Simulation summary

At the DFT (PBEsol) level, a (111) slab of L12 Fe$_3$Pd (film 8.6 angstroms in thickness) shows a net magnetic moment of 2.20 μB/atom.
According to DFT (PBE), a (100) film of CoAl (about 8 Å thick (on the ordered crystal's own axes), with Ge for the outermost Al) has a net magnetic moment of 0.33 μB/atom.
At the DFT (LDA) level, TiVO$_4$ (I$\bar{4}$m2) shows a net magnetic moment of 0.16 μB/atom.
According to DFT (PBE), a (010) slab of chromium tantalate (CrTaO$_4$) (Cmmm) (film 13.1 angstroms in thickness) has a net magnetic moment of 0.50 μB/atom.
At the DFT (LDA) level, a film, in (10$\bar{1}$0) orientation, of chromium monotelluride (CrTe) (~10 Å thick, outermost Te replaced by Se) shows a net magnetic moment of 1.87 μB/atom.
At the rVV10 level, a sheet of TiGaCl6 (R3) (1 layer) shows a net magnetic moment of 0.12 μB/atom.
At the LDA (VWN) level, the (10-10) surface of hcp Co (P63/mmc) (12.8 Å film) shows a net magnetic moment of 1.62 μB/atom.
According to DFT (LDA), a (001) slab of C38-type manganese aluminum germanide (film 11.7 angstroms in thickness) has a net magnetic moment of 0.66 μB/atom.